Simulation summary

gaseous Se(NH2)(OtBu), name: amido(tert-butoxo)selenium; binary-encounter-Bethe (BEB) theory on G0W0 levels//ωB97X-D3(BJ) (remark: not checked against measurements); rate coefficient for ionization by electron impact (Maxwell–Boltzmann distribution, k_BT_e = 2 eV): 6.3e-16 m³/s; rate coefficient for ionization by electron impact (Maxwell–Boltzmann distribution, k_BT_e = 3 eV): 4.6e-15 m³/s; rate coefficient for ionization by electron impact (Maxwell–Boltzmann distribution, k_BT_e = 5 eV): 2.8e-14 m³/s; rate coefficient for ionization by electron impact (Maxwell–Boltzmann distribution, k_BT_e = 10 eV): 1.4e-13 m³/s
gaseous ZnMe(dmp), name: (3-dimethylaminopropyl)(methyl)zinc; binary-encounter-Bethe (BEB) theory on G0W0 levels//ωB97X-D3(BJ) (remark: not checked against measurements); rate coefficient for ionization by electron impact (Maxwell–Boltzmann distribution, k_BT_e = 2 eV): 7e-16 m³/s; rate coefficient for ionization by electron impact (Maxwell–Boltzmann distribution, k_BT_e = 3 eV): 5.1e-15 m³/s; rate coefficient for ionization by electron impact (Maxwell–Boltzmann distribution, k_BT_e = 5 eV): 3.1e-14 m³/s; rate coefficient for ionization by electron impact (Maxwell–Boltzmann distribution, k_BT_e = 10 eV): 1.6e-13 m³/s
gaseous MeNHNH2, name: methylhydrazine; binary-encounter-Bethe (BEB) theory on G0W0 levels//ωB97X-D3(BJ) (remark: not checked against measurements); rate coefficient for ionization by electron impact (Maxwell–Boltzmann distribution, k_BT_e = 2 eV): 2.2e-16 m³/s; rate coefficient for ionization by electron impact (Maxwell–Boltzmann distribution, k_BT_e = 3 eV): 1.7e-15 m³/s; rate coefficient for ionization by electron impact (Maxwell–Boltzmann distribution, k_BT_e = 5 eV): 1.1e-14 m³/s; rate coefficient for ionization by electron impact (Maxwell–Boltzmann distribution, k_BT_e = 10 eV): 5.6e-14 m³/s
gaseous Ge(hmds)(OH), name: (bis(trimethylsilyl)amido)(hydroxo)germanium; binary-encounter-Bethe (BEB) theory on G0W0 levels//ωB97X-D3(BJ) (remark: not checked against measurements); rate coefficient for ionization by electron impact (Maxwell–Boltzmann distribution, k_BT_e = 2 eV): 8.9e-16 m³/s; rate coefficient for ionization by electron impact (Maxwell–Boltzmann distribution, k_BT_e = 3 eV): 7.3e-15 m³/s; rate coefficient for ionization by electron impact (Maxwell–Boltzmann distribution, k_BT_e = 5 eV): 4.8e-14 m³/s; rate coefficient for ionization by electron impact (Maxwell–Boltzmann distribution, k_BT_e = 10 eV): 2.5e-13 m³/s
gaseous BClBr2, name: dibromochloroborane; binary-encounter-Bethe (BEB) theory on G0W0 levels//ωB97X-D3(BJ) (remark: not checked against measurements); rate coefficient for ionization by electron impact (Maxwell–Boltzmann distribution, k_BT_e = 2 eV): 3e-16 m³/s; rate coefficient for ionization by electron impact (Maxwell–Boltzmann distribution, k_BT_e = 3 eV): 2.8e-15 m³/s; rate coefficient for ionization by electron impact (Maxwell–Boltzmann distribution, k_BT_e = 5 eV): 1.9e-14 m³/s; rate coefficient for ionization by electron impact (Maxwell–Boltzmann distribution, k_BT_e = 10 eV): 9.9e-14 m³/s
gaseous TiF4(NMe3), name: tetrafluoro(trimethylamine)titanium; binary-encounter-Bethe (BEB) theory on G0W0 levels//ωB97X-D3(BJ) (remark: not checked against measurements); rate coefficient for ionization by electron impact (Maxwell–Boltzmann distribution, k_BT_e = 2 eV): 1.2e-16 m³/s; rate coefficient for ionization by electron impact (Maxwell–Boltzmann distribution, k_BT_e = 3 eV): 1.5e-15 m³/s; rate coefficient for ionization by electron impact (Maxwell–Boltzmann distribution, k_BT_e = 5 eV): 1.4e-14 m³/s; rate coefficient for ionization by electron impact (Maxwell–Boltzmann distribution, k_BT_e = 10 eV): 9.4e-14 m³/s
gaseous BH(NEt2), name: (diethylamido)hydridoboron; binary-encounter-Bethe (BEB) theory on G0W0 levels//ωB97X-D3(BJ) (remark: not checked against measurements); rate coefficient for ionization by electron impact (Maxwell–Boltzmann distribution, k_BT_e = 2 eV): 5.5e-16 m³/s; rate coefficient for ionization by electron impact (Maxwell–Boltzmann distribution, k_BT_e = 3 eV): 3.7e-15 m³/s; rate coefficient for ionization by electron impact (Maxwell–Boltzmann distribution, k_BT_e = 5 eV): 2.2e-14 m³/s; rate coefficient for ionization by electron impact (Maxwell–Boltzmann distribution, k_BT_e = 10 eV): 1.1e-13 m³/s
gaseous Zr(tBu)(OMe)3, name: (tert-butyl)trimethoxozirconium; binary-encounter-Bethe (BEB) theory on Hartree-Fock orbitals with an ωB97M-V threshold (remark: not checked against measurements); rate coefficient for ionization by electron impact (Maxwell–Boltzmann distribution, k_BT_e = 2 eV): 7.9e-16 m³/s; rate coefficient for ionization by electron impact (Maxwell–Boltzmann distribution, k_BT_e = 3 eV): 5.4e-15 m³/s; rate coefficient for ionization by electron impact (Maxwell–Boltzmann distribution, k_BT_e = 5 eV): 3.4e-14 m³/s; rate coefficient for ionization by electron impact (Maxwell–Boltzmann distribution, k_BT_e = 10 eV): 1.8e-13 m³/s
gaseous MoCl5(py), name: pentachloro(pyridine)molybdenum; binary-encounter-Bethe (BEB) theory on Hartree-Fock orbitals with an ωB97M-V threshold (remark: not checked against measurements; its ionization threshold is unsure); rate coefficient for ionization by electron impact (Maxwell–Boltzmann distribution, k_BT_e = 2 eV): 5.3e-16 m³/s; rate coefficient for ionization by electron impact (Maxwell–Boltzmann distribution, k_BT_e = 3 eV): 4.9e-15 m³/s; rate coefficient for ionization by electron impact (Maxwell–Boltzmann distribution, k_BT_e = 5 eV): 3.6e-14 m³/s; rate coefficient for ionization by electron impact (Maxwell–Boltzmann distribution, k_BT_e = 10 eV): 2e-13 m³/s
gaseous Ti(tBu)(OMe)3, name: (tert-butyl)trimethoxotitanium; binary-encounter-Bethe (BEB) theory on G0W0 levels//ωB97X-D3(BJ) (remark: not checked against measurements); rate coefficient for ionization by electron impact (Maxwell–Boltzmann distribution, k_BT_e = 2 eV): 8.1e-16 m³/s; rate coefficient for ionization by electron impact (Maxwell–Boltzmann distribution, k_BT_e = 3 eV): 6.3e-15 m³/s; rate coefficient for ionization by electron impact (Maxwell–Boltzmann distribution, k_BT_e = 5 eV): 4e-14 m³/s; rate coefficient for ionization by electron impact (Maxwell–Boltzmann distribution, k_BT_e = 10 eV): 2.1e-13 m³/s
gaseous MgH(NH2), name: amidohydridomagnesium; binary-encounter-Bethe (BEB) theory on G0W0 levels//ωB97X-D3(BJ) (remark: not checked against measurements); rate coefficient for ionization by electron impact (Maxwell–Boltzmann distribution, k_BT_e = 2 eV): 3.7e-16 m³/s; rate coefficient for ionization by electron impact (Maxwell–Boltzmann distribution, k_BT_e = 3 eV): 2.5e-15 m³/s; rate coefficient for ionization by electron impact (Maxwell–Boltzmann distribution, k_BT_e = 5 eV): 1.3e-14 m³/s; rate coefficient for ionization by electron impact (Maxwell–Boltzmann distribution, k_BT_e = 10 eV): 5.7e-14 m³/s
gaseous NbCl4(OSiMe3), name: tetrachloro(trimethylsiloxo)niobium; binary-encounter-Bethe (BEB) theory on Hartree-Fock orbitals with an ωB97M-V threshold (remark: not checked against measurements); rate coefficient for ionization by electron impact (Maxwell–Boltzmann distribution, k_BT_e = 2 eV): 3.4e-16 m³/s; rate coefficient for ionization by electron impact (Maxwell–Boltzmann distribution, k_BT_e = 3 eV): 3.7e-15 m³/s; rate coefficient for ionization by electron impact (Maxwell–Boltzmann distribution, k_BT_e = 5 eV): 3e-14 m³/s; rate coefficient for ionization by electron impact (Maxwell–Boltzmann distribution, k_BT_e = 10 eV): 1.8e-13 m³/s